Simulation summary

At the SevenNet-l3i5 (machine-learned potential) level, CdSbSnBr [Pmmn] shows a formation energy from the elements of -0.3 eV atom⁻¹. According to GGA-PBEsol, Ta5HfN6 [P-62m] has a formation energy from the elements of -1.4 eV atom⁻¹. At the MACE-MPA-0 (machine-learned potential) level, La2YSc3O9 [P3m1] shows a formation energy from the elements of -3.5 eV atom⁻¹. At the GGA-PBEsol level, WP [P-6m2] shows a formation energy from the elements of -0.5 eV atom⁻¹. According to LDA, ZrMoCN [P3m1] has a formation energy from the elements of -0.9 eV atom⁻¹. According to LDA, Zn2Ga2Se5 [P-3m1] has a formation energy from the elements of -0.5 eV atom⁻¹. At the GGA-PBE level, Sr2CaTi2O7 [I4mm] shows a formation energy from the elements of -3.1 eV atom⁻¹. At the GGA-PBEsol level, Sr2NbTiO6 [P4/mmm] shows a formation energy from the elements of -3.1 eV atom⁻¹. At the r²SCAN level, TiSiC2 [Cm] (remark: doubtful: it includes the strain energy of another functional's geometry) shows a formation energy from the elements of -0.3 eV atom⁻¹. According to SevenNet-l3i5 (machine-learned potential), Cs2AuBiBr6 [P4/mmm] has a formation energy from the elements of -1.1 eV atom⁻¹. According to GGA-PBEsol, AgGaSTe [Aem2] has a formation energy from the elements of -0.3 eV atom⁻¹. According to PBE+rVV10L, Li3PO4 [I4/mmm] (remark: doubtful: it includes the strain energy of another functional's geometry) has a formation energy from the elements of -2.0 eV atom⁻¹. In the lab, Li3PO4 (phase not stated) shows a formation enthalpy of -2095.8 kJ/mol, or -2.7152 eV/atom (298.15 K).